Relaxed structures from a DFT study of an adlayer of NH2 on Si/Ti-terminated Ti5Si3(0001)

They can include metastable forms and reference structures, such as a clean host or a free molecule. Learned potentials proposed many of the starting structures, and made any amorphous part.

A slab (H40N20Si36Ti54, net moment 0.9 μB), relaxed in rev-vdW-DF2 with the first 48 atoms held:
150
Lattice="12.894 0 0 -6.447 11.1665 0 0 0 25" pbc="T T F"
Si 6.447 0.807 6
Si 2.525 1.458 6
Si 10.369 1.458 6
Ti 0 1.858 6
Ti 4.838 2.793 6
Ti 8.056 2.793 6
Si 0 4.529 6
Si 3.922 5.18 6
Si 8.972 5.18 6
Ti 6.447 5.58 6
Ti -1.609 6.515 6
Ti 1.609 6.515 6
Si 6.447 8.251 6
Si -2.525 8.902 6
Si 2.525 8.902 6
Ti 0 9.303 6
Ti -4.838 10.237 6
Ti 4.838 10.237 6
Ti 4.298 0 7.276
Ti 8.596 0 7.276
Ti -2.149 3.722 7.276
Ti 2.149 3.722 7.276
Ti -4.298 7.444 7.276
Ti 4.298 7.444 7.276
Ti 1.609 0.929 8.552
Ti 11.285 0.929 8.552
Ti 6.447 1.864 8.552
Si 3.922 2.264 8.552
Si 8.972 2.264 8.552
Si 0 2.915 8.552
Ti 4.838 4.651 8.552
Ti 8.056 4.651 8.552
Ti 0 5.586 8.552
Si -2.525 5.987 8.552
Si 2.525 5.987 8.552
Si 6.447 6.637 8.552
Ti -1.609 8.373 8.552
Ti 1.609 8.373 8.552
Ti 6.447 9.308 8.552
Si -3.922 9.709 8.552
Si 3.922 9.709 8.552
Si 0 10.36 8.552
Ti 4.298 0 9.829
Ti 8.596 0 9.829
Ti -2.149 3.722 9.829
Ti 2.149 3.722 9.829
Ti -4.298 7.444 9.829
Ti 4.298 7.444 9.829
Si 10.384 1.435 10.95
Ti 0.039 1.823 11.047
Ti 4.927 2.812 11.009
Ti 6.496 5.512 10.992
Ti 1.553 6.539 11.011
Ti -1.575 6.59 10.978
Ti 4.872 10.192 11.044
Si 6.491 0.779 11.117
Ti 8.005 2.825 11.053
Si -0.017 4.507 11.116
Si 3.927 5.166 11.142
Si 9.036 5.173 11.119
Si 2.536 8.92 11.058
Si 2.566 1.49 11.202
Si 6.421 8.174 11.215
Si -2.541 8.941 11.154
Ti 0.004 9.336 11.166
Ti -4.933 10.267 11.183
Ti 4.365 0.026 12.492
Ti 8.784 0.199 12.486
Ti 3.997 7.282 12.537
Ti 8.612 7.396 12.466
Ti 10.382 3.347 12.634
Ti 2.098 4.006 12.576
Ti 11.559 0.661 13.133
Si -2.482 5.787 13.22
Si 3.846 2.342 13.336
Ti 7.94 4.6 13.4
Si 6.308 6.795 13.432
Ti 1.6 8.168 13.356
Ti 6.448 1.757 13.499
Si -0.148 2.933 13.489
Si -3.753 9.658 13.513
Ti -0.087 5.482 13.569
Ti -1.398 8.22 13.564
Ti 5.215 4.495 13.711
Ti 6.57 9.298 13.698
Si 3.819 9.591 13.752
Ti 1.641 1.085 13.852
Si 0.522 10.362 13.861
N -3.666 6.472 14.45
H -1.853 10.636 14.362
N 5.506 0.063 14.476
Si 9.346 1.647 14.646
N 0.246 7.257 14.623
N 9.555 3.443 14.739
H 2.35 4.024 14.808
N 1.806 4.911 14.755
N 6.32 11.061 14.763
N 4.825 2.785 14.967
Si 2.872 6.362 14.95
H 10.452 3.853 15.091
H 8.713 5.839 15.089
H -3.105 7.118 15.069
N 6.22 7.619 15.099
N -4.602 9.339 15.104
N 0.438 2.432 15.159
H 0.536 8.061 15.221
H 11.95 0.327 15.256
H 8.788 3.887 15.286
N 6.927 4.66 15.262
H 5.665 2.39 15.431
H -0.036 6.534 15.355
H 0.608 0.032 15.475
H 5.46 0.3 15.473
N 7.661 1.691 15.451
H 1.061 4.883 15.482
N 4.279 5.408 15.511
H 5.301 7.768 15.52
H -4.314 8.443 15.5
N 1.094 9.778 15.499
H 4.036 2.444 15.559
N -1.889 8.438 15.569
N 3.948 9.544 15.61
N 2.554 0.955 15.746
H 0.976 3.079 15.733
N -0.892 5.072 15.69
H -0.278 1.998 15.751
H 6.831 5.545 15.771
H 6.945 7.646 15.822
H 2.064 9.908 15.823
H -4.523 10.076 15.818
H 7.549 0.764 15.887
H 6.705 3.935 15.949
H 5.005 5.983 15.937
H 3.396 0.432 16.005
H -2.521 9.098 16.025
H 4.877 9.771 15.975
N 10.396 1.221 16.051
H 3.631 8.669 16.058
H 7.654 2.371 16.227
H 4.052 4.662 16.181
H -1.6 5.647 16.159
H -0.75 4.242 16.271
H -1.313 8.018 16.307
H 0.416 9.668 16.261
H 10.231 0.255 16.366
H 2.122 1.28 16.618
N 2.536 7.054 16.57
H 10.319 1.865 16.845
H 1.724 7.634 16.768
H 2.738 6.458 17.375

A slab (H40N20Si36Ti54, net moment 0.9 μB), relaxed in rev-vdW-DF2 with the first 48 atoms held:
150
Lattice="12.894 0 0 -6.447 11.1665 0 0 0 25" pbc="T T F"
Si 6.447 0.807 6
Si 2.525 1.458 6
Si 10.369 1.458 6
Ti 0 1.858 6
Ti 4.838 2.793 6
Ti 8.056 2.793 6
Si 0 4.529 6
Si 3.922 5.18 6
Si 8.972 5.18 6
Ti 6.447 5.58 6
Ti -1.609 6.515 6
Ti 1.609 6.515 6
Si 6.447 8.251 6
Si -2.525 8.902 6
Si 2.525 8.902 6
Ti 0 9.303 6
Ti -4.838 10.237 6
Ti 4.838 10.237 6
Ti 4.298 0 7.276
Ti 8.596 0 7.276
Ti -2.149 3.722 7.276
Ti 2.149 3.722 7.276
Ti -4.298 7.444 7.276
Ti 4.298 7.444 7.276
Ti 1.609 0.929 8.552
Ti 11.285 0.929 8.552
Ti 6.447 1.864 8.552
Si 3.922 2.264 8.552
Si 8.972 2.264 8.552
Si 0 2.915 8.552
Ti 4.838 4.651 8.552
Ti 8.056 4.651 8.552
Ti 0 5.586 8.552
Si -2.525 5.987 8.552
Si 2.525 5.987 8.552
Si 6.447 6.637 8.552
Ti -1.609 8.373 8.552
Ti 1.609 8.373 8.552
Ti 6.447 9.308 8.552
Si -3.922 9.709 8.552
Si 3.922 9.709 8.552
Si 0 10.36 8.552
Ti 4.298 0 9.829
Ti 8.596 0 9.829
Ti -2.149 3.722 9.829
Ti 2.149 3.722 9.829
Ti -4.298 7.444 9.829
Ti 4.298 7.444 9.829
Si 10.38 1.448 10.957
Ti 0.041 1.816 11.043
Ti 4.916 2.802 11.004
Ti 6.481 5.497 10.988
Ti 1.56 6.531 11.012
Ti -1.575 6.575 10.985
Ti 4.872 10.202 11.037
Si 6.487 0.774 11.112
Ti 7.997 2.824 11.083
Si -0.021 4.502 11.121
Si 3.928 5.164 11.145
Si 9.014 5.168 11.129
Si -2.515 8.948 11.133
Si 2.546 8.911 11.062
Si 2.562 1.48 11.197
Si 6.395 8.176 11.2
Ti 0.02 9.33 11.18
Ti -4.92 10.253 11.201
Ti -4.306 7.474 12.335
Ti 4.351 0.014 12.499
Ti 8.79 0.184 12.475
Ti 10.393 3.391 12.64
Ti 2.096 4.021 12.581
Ti 4.028 7.267 12.552
Ti 11.569 0.654 13.126
Si 3.848 2.342 13.333
Si -2.542 5.879 13.314
Ti 1.606 8.156 13.36
Ti 6.468 1.749 13.484
Si -0.144 2.935 13.479
Ti 8.057 4.722 13.531
Si 6.389 6.775 13.48
Ti -0.103 5.487 13.569
Ti -1.446 8.219 13.628
Si -3.75 9.62 13.573
Ti 5.214 4.514 13.713
Ti 6.588 9.282 13.73
Si 3.835 9.573 13.745
Ti 1.637 1.085 13.847
Si 0.494 10.348 13.812
H -1.847 10.664 14.372
N 5.516 0.086 14.468
Si 9.339 1.604 14.625
N 0.239 7.243 14.627
N 9.567 3.389 14.73
N 1.829 4.9 14.736
H 2.36 4.009 14.821
N 9.289 6.032 14.821
N 6.308 11.063 14.758
N 4.767 2.785 14.95
Si 2.891 6.35 14.948
H -3.794 7.019 14.992
N 0.436 2.428 15.148
H 10.453 3.777 15.13
N 6.229 7.621 15.138
N 6.868 4.547 15.248
H 0.547 8.061 15.198
N -4.598 9.381 15.188
H 11.934 0.324 15.253
H 8.785 3.825 15.269
N 7.658 1.653 15.437
H 5.588 2.339 15.4
H 1.047 4.878 15.431
H 0.012 6.535 15.372
N 1.109 9.736 15.428
H 0.593 0.041 15.471
H 5.5 0.268 15.479
N 4.297 5.409 15.521
H 5.298 7.763 15.536
H 3.975 2.473 15.555
H -3.107 5.669 15.65
N -1.803 8.553 15.601
N 3.948 9.535 15.606
N 2.55 0.984 15.745
H -0.282 1.996 15.74
H 0.979 3.072 15.722
N -0.872 5.012 15.721
H -4.308 8.531 15.676
H 6.931 5.406 15.807
H 2.07 9.907 15.76
H -4.523 10.169 15.847
H 7.545 0.728 15.874
H 6.63 3.81 15.914
H 5.046 5.978 15.916
H 6.929 7.615 15.886
H 3.4 0.474 16.005
N 10.391 1.192 16.037
H 4.876 9.758 15.975
H 3.628 8.661 16.051
H -2.516 9.116 16.063
H 7.65 2.337 16.207
H 4.086 4.665 16.196
H 0.423 9.624 16.185
H -0.662 4.189 16.293
H -1.276 8.075 16.34
H 10.228 0.228 16.361
H -1.3 5.694 16.36
H 2.111 1.301 16.616
N 2.534 7.043 16.564
H 10.309 1.845 16.824
H 1.73 7.633 16.761
H 2.747 6.461 17.376

A slab (H42N21Si36Ti54, net moment 0.9 μB), relaxed in rev-vdW-DF2 with the first 48 atoms held:
153
Lattice="12.894 0 0 -6.447 11.1665 0 0 0 25" pbc="T T F"
Si 6.447 0.807 6
Si 2.525 1.458 6
Si 10.369 1.458 6
Ti 0 1.858 6
Ti 4.838 2.793 6
Ti 8.056 2.793 6
Si 0 4.529 6
Si 3.922 5.18 6
Si 8.972 5.18 6
Ti 6.447 5.58 6
Ti -1.609 6.515 6
Ti 1.609 6.515 6
Si 6.447 8.251 6
Si -2.525 8.902 6
Si 2.525 8.902 6
Ti 0 9.303 6
Ti -4.838 10.237 6
Ti 4.838 10.237 6
Ti 4.298 0 7.276
Ti 8.596 0 7.276
Ti -2.149 3.722 7.276
Ti 2.149 3.722 7.276
Ti -4.298 7.444 7.276
Ti 4.298 7.444 7.276
Ti 1.609 0.929 8.552
Ti 11.285 0.929 8.552
Ti 6.447 1.864 8.552
Si 3.922 2.264 8.552
Si 8.972 2.264 8.552
Si 0 2.915 8.552
Ti 4.838 4.651 8.552
Ti 8.056 4.651 8.552
Ti 0 5.586 8.552
Si -2.525 5.987 8.552
Si 2.525 5.987 8.552
Si 6.447 6.637 8.552
Ti -1.609 8.373 8.552
Ti 1.609 8.373 8.552
Ti 6.447 9.308 8.552
Si -3.922 9.709 8.552
Si 3.922 9.709 8.552
Si 0 10.36 8.552
Ti 4.298 0 9.829
Ti 8.596 0 9.829
Ti -2.149 3.722 9.829
Ti 2.149 3.722 9.829
Ti -4.298 7.444 9.829
Ti 4.298 7.444 9.829
Si 10.399 1.46 10.985
Ti 4.93 2.83 10.972
Si 3.936 5.2 10.965
Ti -1.542 6.522 10.962
Si -2.541 8.887 11.026
Ti 0.043 9.264 10.993
Ti 4.939 10.249 10.951
Ti 0.063 1.855 11.057
Ti 6.498 5.525 11.092
Ti 1.518 6.6 11.095
Si 6.471 0.796 11.164
Si 2.59 1.474 11.176
Si 0.018 4.535 11.205
Si 9.034 5.2 11.239
Si 6.445 8.206 11.229
Si 2.592 8.928 11.161
Ti 8.068 2.796 11.57
Ti -4.895 10.255 11.575
Ti 8.77 0.242 12.526
Ti 10.759 3.463 12.526
Ti 2.321 4.028 12.469
Ti 4.173 7.235 12.475
Ti -2.146 10.907 12.513
Ti -4.228 7.61 12.589
Ti 11.671 0.71 13.165
Ti 4.952 4.481 13.243
Ti -1.225 8.137 13.203
Si 3.785 2.093 13.286
Si 3.767 9.576 13.343
Si 0.233 10.413 13.295
Si 0.229 3.164 13.428
Si -2.59 5.819 13.378
Si 6.413 6.728 13.518
Ti 1.698 8.174 13.617
Ti 1.627 1.038 13.741
Ti 6.24 1.81 13.726
Ti 8.015 4.738 13.79
Ti 6.196 9.336 13.823
Ti -0.072 5.734 13.881
Si 8.977 2.421 14.094
Si -3.946 9.866 14.068
H 2.051 4.476 14.382
N 3.126 4.61 14.53
N -2.197 9.964 14.529
N 10.722 2.564 14.556
N 8.889 0.708 14.698
N -4.05 8.175 14.707
Si 3.413 6.365 14.755
N 5.638 3.493 14.926
N 0.591 9.53 14.902
H 11.079 1.712 15.032
N 3.27 1.782 15.045
H -1.751 10.789 14.964
N 0.58 2.34 15.074
H -1.764 3.375 15.052
N 9.65 5.497 15.069
N 6.872 5.948 15.149
H -1.877 9.131 15.061
N 3.256 9.071 15.088
N 5.459 11.094 15.089
N -1.059 7.338 15.163
H 9.672 0.495 15.324
H 8.016 0.667 15.251
H 3.351 4.018 15.335
N 1.68 6.73 15.28
H -3.247 7.963 15.308
H 7.993 8.159 15.291
H 3.982 1.205 15.511
H 6.381 3.892 15.499
H 4.109 8.66 15.499
H -0.146 9.187 15.521
H 1.228 10.089 15.473
N -4.643 10.791 15.49
H 4.921 3.165 15.581
N 8.299 3.291 15.554
H -2.585 4.915 15.605
H -1.792 6.802 15.626
H 4.739 10.634 15.65
H 12.682 0.145 15.717
N 6.101 0.993 15.684
H -0.138 1.941 15.683
H 1.193 2.904 15.673
H 6.044 5.691 15.71
H 1.164 5.896 15.673
H 9.282 6.215 15.7
H 2.897 2.425 15.758
H 7.502 6.477 15.76
N 6.167 8.679 15.84
H 2.893 9.756 15.77
N -0.397 4.87 15.868
H -0.355 7.519 15.882
H 7.615 2.685 16.016
H 1.628 7.445 16.018
H -5.292 10.147 15.959
H 6.261 0.074 16.102
H 8.989 3.596 16.244
H 6.269 7.737 16.211
H -3.948 11.113 16.17
H -0.129 3.978 16.279
N 4.209 6.253 16.369
H 5.868 1.615 16.468
H 5.952 9.282 16.643
H -0.656 5.47 16.66
H 4.569 7.13 16.748
H 3.583 5.853 17.075

A slab (H42N21Si36Ti54, net moment 1 μB), relaxed in rev-vdW-DF2 with the first 48 atoms held:
153
Lattice="12.894 0 0 -6.447 11.1665 0 0 0 25" pbc="T T F"
Si 6.447 0.807 6
Si 2.525 1.458 6
Si 10.369 1.458 6
Ti 0 1.858 6
Ti 4.838 2.793 6
Ti 8.056 2.793 6
Si 0 4.529 6
Si 3.922 5.18 6
Si 8.972 5.18 6
Ti 6.447 5.58 6
Ti -1.609 6.515 6
Ti 1.609 6.515 6
Si 6.447 8.251 6
Si -2.525 8.902 6
Si 2.525 8.902 6
Ti 0 9.303 6
Ti -4.838 10.237 6
Ti 4.838 10.237 6
Ti 4.298 0 7.276
Ti 8.596 0 7.276
Ti -2.149 3.722 7.276
Ti 2.149 3.722 7.276
Ti -4.298 7.444 7.276
Ti 4.298 7.444 7.276
Ti 1.609 0.929 8.552
Ti 11.285 0.929 8.552
Ti 6.447 1.864 8.552
Si 3.922 2.264 8.552
Si 8.972 2.264 8.552
Si 0 2.915 8.552
Ti 4.838 4.651 8.552
Ti 8.056 4.651 8.552
Ti 0 5.586 8.552
Si -2.525 5.987 8.552
Si 2.525 5.987 8.552
Si 6.447 6.637 8.552
Ti -1.609 8.373 8.552
Ti 1.609 8.373 8.552
Ti 6.447 9.308 8.552
Si -3.922 9.709 8.552
Si 3.922 9.709 8.552
Si 0 10.36 8.552
Ti 4.298 0 9.829
Ti 8.596 0 9.829
Ti -2.149 3.722 9.829
Ti 2.149 3.722 9.829
Ti -4.298 7.444 9.829
Ti 4.298 7.444 9.829
Si 10.364 1.477 10.989
Ti 4.885 2.81 10.989
Si 3.918 5.199 10.989
Ti -1.562 6.533 10.989
Si -2.53 8.921 10.989
Ti 4.885 10.255 10.989
Ti 0.048 1.818 11.089
Ti 7.99 2.844 11.129
Ti 6.495 5.54 11.089
Ti 1.543 6.566 11.129
Ti 0.048 9.262 11.088
Ti -4.904 10.288 11.129
Si 6.455 0.785 11.187
Si 2.576 1.464 11.186
Si 0.008 4.508 11.187
Si 9.023 5.186 11.186
Si 6.455 8.23 11.187
Si 2.576 8.908 11.186
Ti 8.708 0.281 12.507
Ti 10.696 3.532 12.495
Ti 2.261 4.003 12.507
Ti 4.249 7.254 12.495
Ti -4.186 7.725 12.507
Ti -2.198 10.976 12.495
Ti 11.406 0.811 13.25
Ti 4.959 4.534 13.25
Ti -1.488 8.256 13.25
Si 3.811 2.128 13.327
Si -2.635 5.851 13.327
Si 3.811 9.573 13.327
Si 0.126 3 13.488
Si 6.573 6.722 13.488
Si 0.126 10.444 13.487
Ti 6.347 1.887 13.725
Ti -0.1 5.61 13.725
Ti 6.347 9.332 13.725
Ti 1.763 0.839 13.76
Ti 8.21 4.561 13.76
Ti 1.763 8.283 13.759
H 8.519 0.953 14.447
H 2.072 4.674 14.447
H -4.375 8.397 14.447
N 9.586 0.967 14.586
N 3.139 4.689 14.586
N -3.309 8.411 14.586
Si 10.041 2.705 14.821
Si 3.594 6.427 14.82
Si -2.853 10.149 14.82
N 5.706 3.604 14.91
N -0.741 7.327 14.91
N 5.705 11.049 14.911
N 3.42 1.782 15.11
N 0.692 2.209 15.077
N -3.027 5.504 15.11
N 7.138 5.932 15.077
N 3.42 9.227 15.111
N 0.691 9.654 15.077
H 9.754 0.37 15.403
H 3.307 4.091 15.402
H -3.141 7.814 15.402
H 0.021 0.213 15.496
N 8.465 3.28 15.522
H 6.468 3.936 15.495
N 2.018 7.003 15.521
H 0.021 7.658 15.495
N -4.429 10.725 15.522
H 4.2 1.276 15.551
H 1.326 2.816 15.604
H 5.002 3.24 15.559
H -2.248 4.998 15.551
H 7.773 6.538 15.604
H -1.445 6.963 15.559
H 4.199 8.72 15.551
H 1.326 10.26 15.603
H 5.001 10.684 15.559
N 6.467 1.269 15.732
H -0.097 1.97 15.7
N 0.021 4.991 15.732
H 6.35 5.693 15.7
N 6.467 8.713 15.732
H -0.097 9.415 15.7
H 3.028 2.421 15.817
H 7.829 2.492 15.755
H -3.419 6.143 15.817
H 1.382 6.214 15.754
H -5.065 9.936 15.754
H 3.028 9.866 15.818
H 6.851 0.424 16.154
H 0.406 4.147 16.154
H 6.853 7.87 16.154
H 2.128 0.183 16.326
N 11 2.618 16.332
H 8.575 3.905 16.326
N 4.553 6.34 16.332
H 2.128 7.627 16.326
N -1.894 10.061 16.332
H 6.188 1.876 16.512
H -1.29 3.437 16.457
H -0.258 5.598 16.513
H 5.157 7.159 16.457
H 6.188 9.321 16.512
H -1.292 10.882 16.459
H 10.424 2.515 17.172
H 3.977 6.236 17.172
H -2.47 9.956 17.172

A slab (H42N21Si36Ti54, net moment 0.9 μB), relaxed in rev-vdW-DF2 with the first 48 atoms held:
153
Lattice="12.894 0 0 -6.447 11.1665 0 0 0 25" pbc="T T F"
Si 6.447 0.807 6
Si 2.525 1.458 6
Si 10.369 1.458 6
Ti 0 1.858 6
Ti 4.838 2.793 6
Ti 8.056 2.793 6
Si 0 4.529 6
Si 3.922 5.18 6
Si 8.972 5.18 6
Ti 6.447 5.58 6
Ti -1.609 6.515 6
Ti 1.609 6.515 6
Si 6.447 8.251 6
Si -2.525 8.902 6
Si 2.525 8.902 6
Ti 0 9.303 6
Ti -4.838 10.237 6
Ti 4.838 10.237 6
Ti 4.298 0 7.276
Ti 8.596 0 7.276
Ti -2.149 3.722 7.276
Ti 2.149 3.722 7.276
Ti -4.298 7.444 7.276
Ti 4.298 7.444 7.276
Ti 1.609 0.929 8.552
Ti 11.285 0.929 8.552
Ti 6.447 1.864 8.552
Si 3.922 2.264 8.552
Si 8.972 2.264 8.552
Si 0 2.915 8.552
Ti 4.838 4.651 8.552
Ti 8.056 4.651 8.552
Ti 0 5.586 8.552
Si -2.525 5.987 8.552
Si 2.525 5.987 8.552
Si 6.447 6.637 8.552
Ti -1.609 8.373 8.552
Ti 1.609 8.373 8.552
Ti 6.447 9.308 8.552
Si -3.922 9.709 8.552
Si 3.922 9.709 8.552
Si 0 10.36 8.552
Ti 4.298 0 9.829
Ti 8.596 0 9.829
Ti -2.149 3.722 9.829
Ti 2.149 3.722 9.829
Ti -4.298 7.444 9.829
Ti 4.298 7.444 9.829
Si 6.397 0.795 11.039
Ti 4.873 2.847 10.982
Ti 8.002 2.789 11.023
Ti 6.417 5.514 11.026
Ti -1.567 6.516 11.019
Ti 1.497 6.565 11.011
Ti 0.032 9.325 11.044
Si 2.587 1.454 11.148
Si 10.381 1.492 11.104
Si -0.045 4.496 11.109
Si 3.876 5.204 11.094
Si 8.955 5.155 11.08
Si -2.486 8.89 11.127
Si 2.56 8.917 11.13
Ti -4.822 10.238 11.135
Ti 4.925 10.272 11.076
Ti 0.037 1.878 11.197
Si 6.471 8.216 11.184
Ti 8.526 0.196 12.338
Ti 2.071 3.689 12.413
Ti 10.563 3.809 12.492
Ti -4.013 7.28 12.498
Ti 4.354 7.447 12.574
Ti -2.066 11.111 12.643
Si 2.61 5.929 13.243
Si 3.917 2.303 13.29
Si 6.641 6.615 13.35
Si 3.666 9.757 13.296
Ti 0.096 5.453 13.548
Si 0.179 10.173 13.536
Ti 11.436 0.691 13.596
Ti 1.63 0.984 13.602
Ti 4.778 4.596 13.617
Ti -1.443 8.115 13.569
Si -3.817 9.543 13.597
Ti 7.891 4.444 13.696
Ti 1.703 8.207 13.728
Si -0.441 2.907 13.803
Si 9.077 2.074 13.928
Ti 6.033 9.077 14.099
H 1.95 3.2 14.333
N 1.01 3.726 14.443
H 8.79 6.875 14.464
Ti 6.049 1.538 14.639
Si -2.498 5.23 14.555
N -3.056 6.947 14.572
N 4.62 7.633 14.678
N -6.216 11.019 14.676
N 4.577 0.09 14.797
N 1.623 6.239 14.816
N 6.438 3.52 14.928
N 4.184 10.45 15.042
H -5.355 10.48 14.964
N 6.954 6.069 15.082
H 3.716 0.484 15.21
H 4.984 6.874 15.25
H 3.843 8.048 15.205
N 0.567 10.909 15.173
N -1.037 2.167 15.348
H -1.648 10.372 15.277
H 1.565 11.069 15.285
H 1.053 3.933 15.446
H 5.585 3.86 15.446
H 2.292 5.677 15.415
H 1.247 6.992 15.425
H -3.003 7.564 15.395
N -3.937 9.437 15.396
N -1 5.457 15.527
H 3.286 10.174 15.464
H 12.779 0.171 15.588
N 2.177 1.403 15.568
N 3.962 4.766 15.634
H 7.283 6.888 15.621
N -1.023 8.389 15.561
H 7.167 3.667 15.65
N 9.15 4.583 15.685
H 6.302 5.573 15.697
H 4.871 10 15.695
N 9.066 1.862 15.807
H 10.969 2.421 15.789
N 1.993 8.615 15.847
H 2.911 2.016 15.941
H -4.687 8.902 15.856
H -0.324 1.937 16.048
H -0.902 6.377 15.98
H -0.089 8.557 15.952
H -3.554 10.161 16.002
H 0.156 10.51 16.023
H 9.558 1.002 16.072
H 9.339 3.636 16.064
H 3.737 3.903 16.142
H -0.787 4.687 16.169
N 6.368 8.796 16.227
H 8.162 1.867 16.298
H -1.691 8.377 16.343
H 1.721 0.97 16.38
H 8.821 5.21 16.427
H 4.24 5.441 16.357
H 1.815 9.448 16.41
H 2.397 7.941 16.509
N 5.63 1.739 16.596
H 5.767 8.171 16.773
H 6.699 9.51 16.889
H 5.222 0.998 17.172
H 5.859 2.525 17.21

A slab (H42N21Si36Ti54, net moment 0.9 μB), relaxed in rev-vdW-DF2 with the first 48 atoms held:
153
Lattice="12.894 0 0 -6.447 11.1665 0 0 0 25" pbc="T T F"
Si 6.447 0.807 6
Si 2.525 1.458 6
Si 10.369 1.458 6
Ti 0 1.858 6
Ti 4.838 2.793 6
Ti 8.056 2.793 6
Si 0 4.529 6
Si 3.922 5.18 6
Si 8.972 5.18 6
Ti 6.447 5.58 6
Ti -1.609 6.515 6
Ti 1.609 6.515 6
Si 6.447 8.251 6
Si -2.525 8.902 6
Si 2.525 8.902 6
Ti 0 9.303 6
Ti -4.838 10.237 6
Ti 4.838 10.237 6
Ti 4.298 0 7.276
Ti 8.596 0 7.276
Ti -2.149 3.722 7.276
Ti 2.149 3.722 7.276
Ti -4.298 7.444 7.276
Ti 4.298 7.444 7.276
Ti 1.609 0.929 8.552
Ti 11.285 0.929 8.552
Ti 6.447 1.864 8.552
Si 3.922 2.264 8.552
Si 8.972 2.264 8.552
Si 0 2.915 8.552
Ti 4.838 4.651 8.552
Ti 8.056 4.651 8.552
Ti 0 5.586 8.552
Si -2.525 5.987 8.552
Si 2.525 5.987 8.552
Si 6.447 6.637 8.552
Ti -1.609 8.373 8.552
Ti 1.609 8.373 8.552
Ti 6.447 9.308 8.552
Si -3.922 9.709 8.552
Si 3.922 9.709 8.552
Si 0 10.36 8.552
Ti 4.298 0 9.829
Ti 8.596 0 9.829
Ti -2.149 3.722 9.829
Ti 2.149 3.722 9.829
Ti -4.298 7.444 9.829
Ti 4.298 7.444 9.829
Si 10.395 1.483 10.965
Ti 4.889 2.816 10.986
Si 3.905 5.191 10.995
Ti -1.546 6.514 10.96
Si -2.519 8.886 11.021
Ti 0.048 9.292 11.022
Ti 4.916 10.267 10.98
Ti 0.05 1.832 11.121
Ti 8.002 2.858 11.104
Ti 6.489 5.522 11.07
Ti 1.496 6.594 11.12
Si 2.585 8.918 11.143
Si 6.466 0.815 11.171
Si 2.572 1.465 11.204
Si 0.003 4.511 11.234
Si 9.03 5.199 11.204
Si 6.457 8.217 11.2
Ti -4.834 10.224 11.574
Ti 8.766 0.341 12.469
Ti 10.657 3.52 12.492
Ti 2.253 3.958 12.502
Ti 4.203 7.243 12.475
Ti -2.109 10.9 12.522
Ti -4.195 7.615 12.575
Ti -1.199 8.144 13.196
Ti 11.399 0.812 13.257
Si 3.812 2.059 13.326
Ti 4.927 4.48 13.268
Si 3.746 9.579 13.282
Si -2.592 5.836 13.412
Si 6.488 6.656 13.45
Si 0.289 10.498 13.35
Si 0.052 3.115 13.546
Ti 1.711 8.23 13.638
Ti 6.336 1.89 13.746
Ti 8.153 4.534 13.709
Ti 6.215 9.3 13.745
Ti 1.595 1.033 13.787
Ti -0.052 5.739 13.905
Si -3.911 9.863 14.082
H 8.499 0.821 14.409
H 2.007 4.547 14.401
N 3.086 4.627 14.542
N -2.148 9.972 14.532
N 9.567 0.911 14.567
N -4.014 8.16 14.694
Si 9.94 2.666 14.79
Si 3.46 6.379 14.759
N 5.66 11.029 14.929
N 5.566 3.517 14.975
N 6.983 5.839 15.047
N 0.658 9.615 14.962
H -1.706 10.79 14.988
N 3.264 1.78 15.067
N 0.538 2.3 15.148
N 9.717 5.44 15.136
H -1.832 9.132 15.06
N 3.327 9.127 15.062
N -1.006 7.364 15.165
N 1.78 6.851 15.305
H -3.22 7.928 15.296
H 8.015 8.155 15.267
H 9.752 0.316 15.382
N 8.287 3.127 15.407
H 3.283 4.035 15.354
H 4.201 8.718 15.438
H -0.007 0.213 15.486
H 1.285 10.185 15.538
N -4.557 10.76 15.543
H 3.949 1.189 15.557
H 4.854 3.119 15.594
H 6.302 3.873 15.576
H -2.448 4.928 15.648
H 6.155 5.632 15.63
H 7.589 6.443 15.609
H -0.087 9.285 15.579
H 4.957 10.73 15.613
N 6.175 1.074 15.7
H -0.266 2.033 15.735
H 7.695 2.313 15.67
H 1.167 2.866 15.728
H 1.22 6.032 15.688
H -1.724 6.836 15.661
N 6.206 8.589 15.719
H 2.888 2.435 15.766
H 9.304 6.128 15.778
H 2.967 9.777 15.783
H -0.289 7.58 15.861
N -0.145 4.998 15.978
H -5.217 10.14 16.021
H 6.469 0.188 16.109
H 1.784 7.556 16.054
H 6.192 7.632 16.068
H 8.305 3.775 16.203
H -3.854 11.076 16.213
N 10.83 2.647 16.336
H 0.285 4.178 16.407
N 4.305 6.229 16.355
H 5.9 1.671 16.489
H -1.452 3.466 16.459
H 6.024 9.199 16.525
H -0.371 5.626 16.76
H 4.497 7.117 16.822
H 3.745 5.673 17.012
H 10.235 2.553 17.164
